FeGa5GeLa (#99) was studied in r²SCAN, where its magnetic moment per atom equals 0.0 μ_B/atom. Within r²SCAN, MoO6Tl2 (#2) is found to have a volumetric mass density of 8.22 g/cm³, an energy above the convex hull of competing phases of 33 meV atom⁻¹ and an E_coh per atom of 4.31 eV atom⁻¹. Within r2SCAN+rVV10, O4SiSn (#113) is found to have an E_form of -2.3 eV atom⁻¹. Within r²SCAN, Fe2GaMnN4 (#121) is found to have a volumetric mass density of 5.43 g/cm³, an E_coh per atom of 4.60 eV atom⁻¹ and a density of states at the Fermi level of 0.201 per eV per atom.